Simulation summary

- α-cristobalite SiO2(101) with a single-silanol density of 4.9 nm⁻², reaction O-BH2* + NH3 → O-BH(NH2)* + H2 (co-reactant's ligand exchange; following O-H* + BH3 → O-BH2* + H2; the grafted B is bonded to one O of the surface), 1.63 nm² surface cell: r2SCAN+rVV10 highest occupied level of the slab (before the step, relative to vacuum) -7.74 eV, lowest unoccupied level of the slab (before the step, relative to vacuum) -1.61 eV, change in the cell's outward dipole (at the transition state, from the surface before the step) 0.51 e Å